DFT results

OsAs2 (010)/Si (110) junction, fit 3; r2SCAN+rVV10; work of separation 2.60 J/m²; shortest distance across 2.37 Å; interface dipole -0.335 eV
Ag (100)/CaCrO4 (101) junction, fit 2; r2SCAN+rVV10 (remark: this method failed a lab check: work of separation); work of separation 0.621 J/m²